Simulation summary

Calculations on the (011) surface of DyV2Fe10 (Immm) with DFT-r2SCAN yield a γ_surf of 2.16 J/m².
Calculations on the (110) surface of YAg4Zn2 (I4/mmm) with DFT-r2SCAN yield a γ_surf of 0.97 J/m².
Calculations on the (201) surface of Ba2TiOF6 (C2/m) with r2SCAN+U+rVV10 yield a γ_surf of 0.46 J/m².
With r2SCAN+U, we obtain for the (20-1) surface of MgMnP2O7 (C2) a γ_surf of 0.86 J/m².